Computed values

crystal; system; functional; remark; result
amorphous Si3N4 with 4.3 NH2 and 4.3 NH per nm² versus amorphous SiO2 with 4.1 OH per nm²; "initial uptake of MoCl5 after the inhibitor bis(dimethylamino)dimethylsilane (100 Pa; a full layer wherever it stays), precursor at 10 Pa"; transition-state theory on r²SCAN+rVV10 (no better than guessing on published processes); "this method missed its lab check on sticking probabilities; first steps on ideal surfaces, not a film's selectivity; one patch of a glass that a learned potential made; the slab has a lower form; this approach missed its lab check on selectivity"; log10[uptake rate on Si3N4 / uptake rate on SiO2] at 250 °C 6.8
amorphous multicomponent oxide with In, Ga and Zn cations in a mole ratio of 2:1:1; "O atom (bonded to 1 In, 1 Ga and 2 Zn; 2.81 Å from the defect) at an O vacancy holding one H (charge -1; as H on metal; the missing O was bonded to 1 Ga and 2 Zn; nearest metals Zn at 1.6 Å, Ga at 1.6 Å, Zn at 2.2 Å, Zn at 2.6 Å and In at 3.3 Å)"; LAK on r²SCAN geometries; "such values missed their lab check; a learned potential made the glass; the structure isn't a minimum in HSE06; it may ionize in a larger cell; metals trap two of the electrons, and in HSE06 such forms are almost never as stable as charge +1"; oxygen-17 quadrupolar coupling C_Q 3.68 MHz
Ru(0001)-(2×2) with 0.25 ML of O in hcp sites; "O atom (in C5CrO5; bonded to C, and to Ru of the surface; one of 2 alike) of reacted Cr(CO)6 (split into C5CrO5 (on Ru) and CO (on Ru)), coverage 0.99 per nm²"; r²SCAN ΔSCF on r²SCAN+rVV10 geometries; "its lab check passed, but had no case like this; other products may be lower"; binding energy of the O 1s photoemission line (zero at the Fermi level, calibrated using one measured line) 531.26 eV
the reaction cyclo[CH(SiH3)CHCHCHCH]* → (Cp)* + SiH3* on Co/Si-terminated CoSi(100); -; RPBE//rev-vdW-DF2; it probably has a faster way to split; "activation barrier relative to the adsorbed reactant 0.72 eV; ETS relative to the gas-phase reactant 0.00 eV"
neutral Kr atom interacting with a neutral Tc atom in vacuum; lowest electronic state found, spin-unrestricted; scalar-relativistic CCSD(T); unlike r2SCAN's; "N↑ − N↓ at 1 Å separation 1; N↑ − N↓ at 1.3 Å separation 1"
reaction of HF with GeCl2(OH)(OGeH3) in water to give GeH3(OH) and GeFCl2(OH); undissociated molecules at 1 mol/L in pure water, no explicit solvent; ωB97M-V/SMD//B3LYP-D4; "checked against only a few measurements; the continuum hydrates HF too weakly"; "Gibbs free energy of reaction at 25 °C -10.1 kJ/mol; electronic reaction energy -1.4 kJ/mol"
hydroxylated β-Ga2O3(010), with 5.8 terminal OH and 5.8 bridging OH per nm²; "reaction O-GaMe2* + N2O → O-GaMe(OMe)* + N2 (oxidant's insertion; following O-H* + GaMe3 → O-GaMe2* + CH4; the grafted Ga is bonded to one O and one OH of the surface), 1.37 nm² cell"; transition-state theory on HSE06-D3(BJ)//r²SCAN+rVV10; not checked against measurements; "lg(r/s⁻¹) per free surface site, gas → TS, 1 Torr, 100 °C -25.4; lg(r/s⁻¹) per free surface site, gas → TS, 1 Torr, 200 °C -19.3; lg(r/s⁻¹) per free surface site, gas → TS, 1 Torr, 300 °C -15.3; lg(r/s⁻¹) per free surface site, gas → TS, 1 Torr, 400 °C -12.5; log10 k_ads→TS (k in s⁻¹) at 100 °C -18.8; log10 k_ads→TS (k in s⁻¹) at 200 °C -12.1"
antipolar orthorhombic (Pbca) ZrO2 with Ca on 6.25% of the cation sites and compensating vacancies on 3.12% of the O sites; stress-free, one quasi-random Zr30Ca2O62 cell; DFT (PBEsol); not checked against measurements; computed bandgap (counting any defect levels) 3.56 eV
oxidative attack of H2O2 on the Ga–N bond of the Ga(OH)2(H2O)–NH2 cluster model of GaN in water; 3 further explicit waters, etchant at 1 mol/L, multistep oxidation; ωB97M-V/C-PCM//B3LYP-D4; "this method missed its lab check; includes the metal's uptake of water; the metal may hold too few waters"; "G_rel of the reactant complex (RC) at 25 °C, with the infinitely separated reactants set to zero 5.8 kJ/mol; ΔG_TS1 vs. isolated reactants (Ga–O bond making plus 2 H transfers, T = 25 °C) 59.5 kJ/mol; relative free energy of the pre-cleavage intermediate carrying a new non-aqua ligand on the metal (25 °C, sum of isolated reactants set to zero) 8.9 kJ/mol; Gibbs free energy of the product complex relative to the separated reactants at 25 °C -88.2 kJ/mol"
one Zn atom on free-standing monolayer h-BN with a six-atom hole (one ring) whose 6 rim atoms each carry one H; -; HSE06+rVV10 on r²SCAN+rVV10 geometries; not checked against measurements; barrier to cross the sheet from its landing position 1.67 eV
an O vacancy in amorphous In-Ga-Zn oxide (In:Ga:Zn = 2:1:2); -; r2SCAN meta-GGA; "a learned potential made the glass; not checked against measurements"; std. dev. over sites of the lowest single-hop barrier for the vacancy to move, charge +2 0.28 eV
CH3C(N)NC(CH2)CH2(ads) → CH2C(CH2)N(ads) + CH3CN(ads) on Cu(111); -; RPBE//rev-vdW-DF2; not checked against measurements; surface reaction energy ΔE, each adsorbate in its own cell 0.88 eV